Compound & Symmetry & System & Functional & Remark & Result \\
\hline
HfZrO4 & Pc & Ta on Hf's site next to a vacancy of O, polar orthorhombic phase, Hf and Zr in alternate (001) planes, charge -2, spin 1/2, on the O site with 1 Hf and 2 Zr at a mean 2.11 Å, about C1 symmetry, nucleus: O with 2 Hf at 2.13 to 2.24 Å and 2 Zr at 2.16 to 2.24 Å, 5.15 Å from the atom with the most spin & HSE06 & - & isotropic part of the ¹⁷O hyperfine tensor -7.68 MHz; electron–nuclear dipolar coupling constant T for ¹⁷O (A∥ = A_iso + 2T) -1.27 MHz; nuclear quadrupole coupling constant of ¹⁷O -1.38 MHz; η_Q 0.21; spin-up minus spin-down electron count in the atom's Voronoi cell 0.008 electrons; atomic s spin population ρ_s (PAW sphere) 0.001 electrons \\
SiH4* dissociation to SiH3* and H* on the Ni/Si-terminated NiSi(111) surface at a preadsorbed Cl coverage of 6.9 nm⁻² & - & slab area 1.16 × 10⁻¹⁴ cm² per cell & optB88-vdW//rev-vdW-DF2 & the same calculation in rev-vdW-DF2 missed its lab check on clean surfaces' barriers; any barrier to entering the layer is left out & TS energy vs. gas-phase reactant 0.19 eV \\
AlBr2I(ads) → AlBr2(ads) + I(ads) on Al-terminated D023-ZrAl3(110) & - & - & RPBE//rev-vdW-DF2 & this method puts whole depositions too far uphill & Δ_rE for separately adsorbed species -0.26 eV \\
NbAl3 & I4/mmm & Y migration by the vacancy mechanism, on Al's site, paired with a vacancy of Al & optB86b-vdW on r²SCAN geometries & not checked against measurements & impurity–vacancy binding energy (positive if attractive) 0.31 eV \\
TiSi & Pnma, no. 62 & Cr in solid solution, chemical potentials bounded by the elemental phases or spontaneous vacancy formation, competing compounds not considered & optB86b-vdW on r²SCAN geometries & not checked against measurements & Ti-rich equilibrium activation enthalpy of interstitial diffusion, with its most stable site as the zero of energy 3.79 eV; Si-rich equilibrium activation enthalpy of interstitial diffusion, with its most stable site as the zero of energy 4.34 eV \\
baddeleyite-type HfO2 & - & defect pair of In incorporated on the Hf sublattice and Mg incorporated on the Hf sublattice (In_Hf–Mg_Hf), most stable configuration of each charge state & HSE06 & not checked against measurements & defect relaxation volume in charge state -1 at E_F = E_VBM 2.3 Å^3; relaxation volume in charge state -1 with the Fermi level at the conduction band minimum 2.2 Å^3; formation energy shift per percent of tensile biaxial (001) strain, q = -1, at E_F = E_V -61 meV/%; strain coefficient of the formation energy for uniaxial stress along [100], tension positive, charge state q = -1, E_F = VBM -80 meV/% \\
CuI & F-43m, no. 216 & under uniaxial tension along [110], all other stress components relaxed & RPBE & - & tensile stress (true) at 15% extension 3.36 GPa \\
gas-phase reaction Sc(CH3O)2Br + CH3OH → Sc(CH3O)3 + HBr & - & - & collision-limit rate theory on PW6B95-D3(BJ)//ωB97X-D3(BJ) & the same calculation in ωB97M-V missed its lab check on rates; no saddle was found, and the real rate may be far lower & log10 of an upper bound on the high-pressure-limit rate coefficient in cm³ molecule⁻¹ s⁻¹ at 100 °C -16.7; log10 of an upper bound on the high-pressure-limit rate coefficient in cm³ molecule⁻¹ s⁻¹ at 200 °C -15.2; log10 of an upper bound on the high-pressure-limit rate coefficient in cm³ molecule⁻¹ s⁻¹ at 300 °C -14.3; log10 of an upper bound on the high-pressure-limit rate coefficient in cm³ molecule⁻¹ s⁻¹ at 400 °C -13.6 \\
a single Hf adatom at a B step (with a triangular microfacet) of Zn(0001) & - & - & r²SCAN+rVV10 & this method missed its lab check on metal adatoms; probably depends on the cell's size; one such structure, met by chance & free-atom-referenced adsorption energy once the atom has entered or restructured the surface -5.782 eV \\
a single Os adatom on Rh(100) & - & - & transition-state theory on r²SCAN+rVV10 & this method missed its lab check on barriers; the program warned about an electronic state & single-path hopping rate in the most favorable direction at 25 °C 1.3e-11 s⁻¹; single-path hopping rate in the most favorable direction at 100 °C 6.1e-07 s⁻¹; single-path hopping rate in the most favorable direction at 250 °C 0.13 s⁻¹; single-path hopping rate in the most favorable direction at 400 °C 120 s⁻¹ \\
conversion of surface-bound cyclopentadienyl into surface-bound cyclo[CCHCHCHCH] and an adsorbed hydrogen atom on the Al/Ru-terminated (110) face of RuAl & - & - & r²SCAN+rVV10//rev-vdW-DF2 & not checked against measurements; the slab's lower magnetic state isn't used & Δ_rE for separately adsorbed species -0.14 eV \\
pristine Si0.5Ge0.5(100) with buckled dimers in a p(2×2) arrangement & - & surface Ge atom (bonded to Si and 2 Ge, and to C of the adsorbate; 0.5 Å below the adsorbate-free surface's top heavy atom) beside intact adsorbed C2H4, surface coverage 0.82 nm⁻² & r²SCAN+rVV10 & one random arrangement of the alloy & Ge-Si bond distance 2.41 Å; minimum bond distance r_min(Ge–Ge) 2.44 Å; longest Ge-Ge bond distance 2.45 Å; bond length between surface Ge and adsorbate C 2.02 Å \\
CH3CH(CH3)OH* dissociation to CH3C(CH3)OH* + H* on O/Mo(110) with 10.7 O atoms/nm² & - & slab area 1.12 × 10⁻¹⁴ cm² per cell & harmonic transition-state theory on r²SCAN+rVV10//rev-vdW-DF2 & the same calculation in rev-vdW-DF2 missed its lab check on clean surfaces' barriers; the layer has a lower arrangement that the search missed; may be too fast, as any rise to the separated fragments isn't counted & log10(k_f/s⁻¹) at 200 °C -1.4; log10(k_f/s⁻¹) at 300 °C 1.0; log10(k_f/s⁻¹) at 400 °C 2.7 \\
F-43m BAs with [C_B] = 1.1×10²¹ cm⁻³ (3.12% of B sites) & - & periodically repeated neutral dopants, lattice constants fixed at the undoped r2SCAN values, no SOC & LAK on r²SCAN geometries & not checked against measurements & valence-band shift ΔE_v relative to the undoped crystal, aligned at the host cores -0.067 eV; band-unfolding weight of the VBM state 99 %; C character at the top of the valence band 1.5 %; CBM energy of the doped crystal relative to the pristine CBM, after alignment at the host cores -0.128 eV; Bloch spectral weight of the CB edge 90 %; proportion of the CBM wavefunction residing on C 6.2 % \\
m-ZrO2 & - & defect pair of Ti incorporated on the Zr sublattice and a F interstitial defect (Ti_Zr–F_i), charge -2, spin 1/2, about C1 symmetry, nucleus: Zr with 7 O at 2.08 to 2.25 Å, 3.39 Å from the atom with the most spin & PBEsol on HSE06 geometries & hardly checked against measurements for such a metal; the isotropic part lacks core polarization & b(⁹¹Zr) (axial hf coupling, A∥ = a + 2b) 0.47 MHz \\
(0001)-oriented hexagonal La2O3 with a hydroxylated surface carrying 10.0 OH sites per nm² & - & surface O atom (bonded to 2 La, and to Ta of the adsorbate; 0.1 Å above the adsorbate-free surface's top heavy atom) beside the adsorbed product of the step O-H* + Ta(NMe2)5 → O-Ta(NMe2)4* + HNMe2, surface coverage 0.83 nm⁻² & HSE06 ΔSCF on r²SCAN+rVV10 geometries & its lab check passed, but had no case like this; one of several forms of this termination; the surface is metastable, as it has a lower form; the product may have lower forms; a little less sure, as it converged slowly & E_B(O 1s) (adsorbate-free surface E_vac = 0, calibrated to one experimental line) 532.81 eV \\
SiFI3(a) → SiFI2(a) + I(a) on CoSi2(110)-Co/Si & - & - & r²SCAN+rVV10//rev-vdW-DF2 & not checked against measurements & Δ_rE for separately adsorbed species -1.71 eV \\
clean Ir(111) surface & - & band of the rock of CH3 bonded to Si (mixed with the antisymmetric Si-C stretch of CH3 bonded to Si; the 2nd highest in wavenumber of 3 such; 2 modes per cell) at the reacting site after the step SiMe3* → SiMe2* + Me* (earlier: SiMe3(NMe2) dissociates at its bond to NMe2), computational cell 1.0 nm² in area & PBEsol & not checked against measurements; the product may have lower forms & absolute IR intensity A per cell (E-field perpendicular to the surface) 0.1 km/mol \\
cleavage of the W–O bond by aqueous OH⁻ in the WO2(OH)-OWO2OH cluster model of WO3 & - & 3 additional explicit water molecules, 1 M etchant, hydrolysis & r²SCAN-D4/SMD//B3LYP-D4 & this method missed its lab check; the change with temperature is unreliable; the vibrations don't confirm a saddle; the metal has fewer neighbors than in many solids, so may react far more easily than its film; the metal may hold too few waters; ωB97M-V's barriers on metals are below measured ones; forms with a further bridge, which can be much lower, were left out & lg(k/s⁻¹) per bond from Eyring theory at 80 °C and c(etchant) = 1 mol/L 7.7 \\
amorphous Ga-Zn-O with Ga:Zn = 1:2 & - & defect-free & r²SCAN ΔSCF & such values missed their lab check; a learned potential made the glass & change in the average core-level binding-energy difference O 1s minus Zn 2p from crystalline ZnO, maximum among 7 quenched samples -0.10 eV; 1 × standard deviation of the change in the average binding-energy difference, O 1s minus Zn 2p, over 7 melt-quenched models 0.08 eV \\
second transition state in the aqueous cleavage of the Sn-O bond of Sn(OH)3-OGa(OH)2(H2O) (a cluster model of an oxide of In, Ga, Zn or Sn, such as IGZO or ITO) by HCl & - & 3 further explicit waters, etchant at 1 mol/L, its parts already together, a path on which the metal first binds the new group; at this point: Sn-O breaks & ωB97M-V/SMD//B3LYP-D4 & - & Sn-O Wiberg bond order (bond to the leaving group) 0.06; net atomic charge of the tin centre from intrinsic atomic orbitals 1.85 e; q_IAO(leaving O) -0.89 e \\
monoclinic Ga2O3 & - & defect pair of Ca incorporated on the Ga sublattice and Li incorporated on the Ga sublattice (Ca_Ga–Li_Ga), most stable configuration of each charge state & HSE06 & the supercell may bias an open shell's anisotropy; not checked against measurements & formation energy shift per percent of tensile biaxial (001) strain, q = -2, at E_F = E_V -265 meV/%; strain coefficient of the formation energy for uniaxial stress along [100], tension positive, charge state q = -2, E_F = VBM -62 meV/% \\
a 2-atom W cluster on bare C54-TiSi2(001) & - & lowest form found, unreacted with the surface & PBEsol & the same calculation in r2SCAN+rVV10 missed its lab check; rests on an intact structure that is metastable against reacting with the surface; the thin slab distorts; the surface is metastable, as it has a lower form & cluster binding energy per atom vs. separated adatoms on the surface (positive = bound) 0.69 eV; dissociation energy for loss of one atom as an isolated adatom 1.38 eV; per-atom energy with the bulk metal as zero 2.43 eV; energy released per atom on forming the adsorbed cluster from free gas-phase atoms (positive if exothermic) 6.71 eV \\
third transition state in the aqueous cleavage of the Si-N bond of Si(NH2)2(OH)-NH2 (a cluster model of silicon nitride) by HO2⁻ (keeping its O-O bond) & - & 3 further explicit waters, etchant at 1 mol/L, associative path; at this point: H transfer & B3LYP-D4/C-PCM & - & distance between the central Si and the leaving N 2.052 Å; absolute value of the imaginary frequency 948 cm⁻¹ \\
the reaction Ru(C6H6)(tmm)* → Ru(cyclo[CCHCHCHCHCH])(tmm)* + H* on Ru(0001) precovered with 10.1 H per nm² & - & 1.59 nm² cell, tmm: trimethylenemethane & harmonic transition-state theory on rev-vdW-DF2 & this method missed its lab check on clean surfaces' barriers; the barrier may be too high, as the path starts above the reactants' lowest state; the search may have missed a lower arrangement of the layer; any barrier to entering the layer is left out; may be too fast, as any rise to the separated fragments isn't counted & log10 of the reactive sticking coefficient at 300 °C, neglecting site blocking by the layer 0.0 \\
breaking of the Si–O bond by an aqueous HF2⁻ ion in a Si(OH)3-OSi(NH2)3 cluster representing silicon oxynitride & - & plus 3 explicit H2O, etchant conc. 1 M, proceeding associatively & r²SCAN-D4/SMD//B3LYP-D4 & this method missed its lab check & Gibbs free energy barrier at 25 °C (largest rise from the reactants or any preceding minimum) 46.7 kJ mol⁻¹; lg(k/s⁻¹) per bond from Eyring theory at 25 °C and c(etchant) = 1 mol/L 4.6 \\
monoclinic β polymorph of Ga2O3 (C2/m) with O-site Se doping (site fraction 5.56%, dopant density 3.2×10²¹/cm³) & - & neutral dopant array, 3 Ga nearest neighbours (1 tetrahedral), unrelaxed cell (undoped r2SCAN lattice), SOC off & HSE06 on r²SCAN geometries & not checked against measurements & conduction electron group velocity as a fraction of the undoped band's at the filling level for one electron per dopant atom, corrected for folding by the dopant superlattice 0.99; unfolded CB spectral weight at E_F assuming 1 e⁻ per dopant 88 %; Se-derived fraction of the conduction band (CB) at the nominal Fermi level for one electron per impurity 3.3 %; pre-doping CB weight on the replaced atom at E_F for 1 e⁻ per dopant 3.2 % \\
zincblende CdS & F-43m, no. 216 & Pt interstitial defect (Pt_i) & HSE06 & a lower state may be missing; a further charge may be stable; this method missed its lab check & highest stable charge state 2 e; lowest stable net charge 0.00 e \\
diamond cubic Si & Fd-3m, no. 227 & defect pair of Ga on a lattice site and a Mn interstitial defect (Ga_Si–Mn_i), charge 0, spin 2, about Cs symmetry, nucleus: Si with 4 Si at 2.33 to 2.42 Å and 1 Mn at 2.49 Å, 2.49 Å from the atom with the most spin, mean of 2 alike & PBEsol on HSE06 geometries & the isotropic part lacks core polarization & isotropic hyperfine constant a(²⁹Si) 5.04 MHz; anisotropic ²⁹Si hyperfine constant b (A∥ = a + 2b) 1.20 MHz \\
bare Ti(0001) & - & ordered monolayer of the carboxylic acid C11H5F17O2 (R-COOH → RCOO* + ½ H2, R = 1H,1H,2H,2H-perfluorodecyl), 2.69 molecules per nm², 1 per cell & rev-vdW-DF2 & this kind of calculation missed its lab check; r2SCAN+rVV10's magnetism here may be an artefact; such tilts were far too large; a carboxylate has bent over, and binds through its carbon too; without spin, though the layer may be magnetic & tail-group tilt (from surface normal) 50 ° \\
aqueous conversion of [Ce(SO4)(H2O)7]²⁺ (tricapped trigonal prismatic, singlet, ligand bound by 2 sulfuryl O) to [Ce(SO4)(H2O)6]²⁺ (dodecahedral, singlet, ligand bound by 2 sulfuryl O) & - & balanced by liquid water; ligand, in any protonation state: sulfate & ωB97M-V/SMD//B3LYP-D4 with no outer waters & not checked against measurements & change in standard Gibbs free energy at 25 °C 8.6 kJ mol⁻¹ \\
hydroxylated (0001) surface of wurtzite ZnO with 5.6 bridging OH groups per nm² & - & surface O atom (bonded to 3 Zn, and to In of the adsorbate; level with the adsorbate-free surface's top heavy atom; one of 2 alike) beside the adsorbed product of the step O-H* + O-InMe2* → (O)2InMe* + CH4 (earlier: InMe3 binds at O-H and loses Me as CH4), surface coverage 0.92 nm⁻² & PBEsol ΔSCF on r²SCAN+rVV10 geometries & its lab check passed, but had no case like this; the slab has an unscreened polarization field; the slab's own field lowers the top's lines by roughly 0.2 eV against the substrate's; the product may have lower forms & E_B(O 1s) (adsorbate-free surface E_vac = 0, calibrated to one experimental line) 532.54 eV; O 1s core-level shift with respect to the substrate line -0.99 eV \\